Th₃SiAs₂ (No. 129)
functional: GGA-PBE
net magnetization: 0.00 μB per atom

Pr₂Zn₆Ge₃ (No. 189)
functional: r²SCAN
remark: 4f moments left out
net magnetization: 0.00 μB per atom

Pb₆Ge₄Te₅S₅ (No. 160)
functional: GGA-PBE
net magnetization: 0.00 μB per atom

EuPdO₂ (No. 123)
functional: r²SCAN
net magnetization: 1.63 μB per atom